Compound, Symmetry, System, Theory, Remark, Result
beta2-Na2ThF6, -, -, r2SCAN, -, ε_inf 2.29; ionic dielectric constant 11.8; refractive index 1.51; optical birefringence 0.047; below-bandgap Fresnel reflectance 0.042; electronic part of the polarisability (α_el) 8.42 Å³ per formula unit
BaReH9, P63/mmc, electrons as charge carriers, r²SCAN + SOC, -, "Seebeck coefficient (1e+18 cm⁻³ doping, 600 K) -644 μV/K; Seebeck coefficient (1e+19 cm⁻³ doping, 600 K) -446 μV/K; Seebeck coefficient (1e+20 cm⁻³ doping, 600 K) -255 μV/K; Seebeck coefficient (1e+21 cm⁻³ doping, 600 K) -111 μV/K"
K4Be3O5, C2/c, -, r2SCAN, -, energy above the hull (EAH) 0.0 meV atom⁻¹; cohesive energy 4.62 eV atom⁻¹; ρ 2.49 g/cm^3
Ba2GeO2S2, P21/m, p-type conduction, HSE06 + SOC, -, "Seebeck coefficient (1e+18 cm⁻³ doping, 300 K) 626 μV/K; Seebeck coefficient (1e+19 cm⁻³ doping, 300 K) 428 μV/K; Seebeck coefficient (1e+20 cm⁻³ doping, 300 K) 231 μV/K; Seebeck coefficient (1e+21 cm⁻³ doping, 300 K) 51 μV/K"
Ca2ZrTiO6, P21/c, electrons as charge carriers, r²SCAN + SOC, -, "Seebeck coefficient (1e+18 cm⁻³ doping, 300 K) -594 μV/K; Seebeck coefficient (1e+19 cm⁻³ doping, 300 K) -402 μV/K; Seebeck coefficient (1e+20 cm⁻³ doping, 300 K) -242 μV/K; Seebeck coefficient (1e+21 cm⁻³ doping, 300 K) -115 μV/K"
Mg2InCr3S8, R-3m, -, r2SCAN, -, specific heat c_v at 298 K 0.535 J/(g K)
pyrochlore Y2Ti2O7, Fd-3m, holes, r²SCAN + SOC, -, "Seebeck coefficient (1e+18 cm⁻³ doping, 300 K) 706 μV/K; Seebeck coefficient (1e+19 cm⁻³ doping, 300 K) 508 μV/K; Seebeck coefficient (1e+20 cm⁻³ doping, 300 K) 312 μV/K; Seebeck coefficient (1e+21 cm⁻³ doping, 300 K) 135 μV/K"
BaAl4S7, Pmn21, -, r2SCAN, signs depend on the cell's orientation, electronic EO coefficient r33^el 1.01 pm/V; electronic EO coefficient r13^el -0.50 pm/V; electronic EO coefficient r23^el -0.38 pm/V; electronic EO coefficient r51^el -0.50 pm/V; electronic EO coefficient r42^el -0.37 pm/V